First-principles data

r²SCAN gives Au1 Mg3 Zn2 [P4/mmm] an optical dielectric constant (real part, 633 nm) of -31 and an imaginary part of the relative permittivity at 633 nm of 13.
r²SCAN+U gives Al1 Ca2 Mo1 O6 [P2<sub>1</sub>/c] an average QTAIM atomic volume of Ca of 11.2 Å³, an average QTAIM atomic volume of Al of 3.2 Å³, an average QTAIM atomic volume of Mo of 9.1 Å³ and an average QTAIM atomic volume of O of 12.4 Å³.
r²SCAN gives Al2 Hf1 Mg1 Pt2 [P-3m1] a small-sphere absorption in water over the 400–700 nm range of 18 μm²/μm³ and a small-sphere absorption in water over the 700–1350 nm range of 7.5 μm²/μm³.
r²SCAN predicts that Sc4HfNi5 [P4/mmm] has a Sc 3d partial density of states at the Fermi level per eV per Sc atom of 0.58, a Hf 5d partial density of states at the Fermi level per eV per Hf atom of 0.62 and a Ni 3d partial density of states at the Fermi level per eV per Ni atom of 0.47.
r²SCAN+rVV10 gives Br8 Hg2 Pu1 Tl1 [P-1] a magnetic moment per atom of 0.42 μ_B/atom.
r²SCAN gives Al4 Ho1 Ni1 [Cmcm] an EFG tensor eigenvalue V<sub>zz</sub> for Ni of -1.95 ×10²¹ V/m², an asymmetry parameter η of the Ni EFG tensor of 0.94, an absolute value of eQV_zz/h at the nickel nucleus of 7.62 MHz and a maximum nickel nuclear quadrupole resonance (NQR) frequency of 4.33 MHz.
r²SCAN gives MgP3O9 [Cc] a splitting between the top valence band and the next same-spin band of 0.00 eV and an E<sub>VBM</sub> − E<sub>VBM</sub>(opposite spin) of 0.11 eV.
r²SCAN gives Fe1 Ni1 Pt1 [Cm] a density of states at the Fermi energy including spin-orbit interaction of 0.69 per eV per atom and a cohesion energy calculated with SO coupling of 4.98 eV/atom.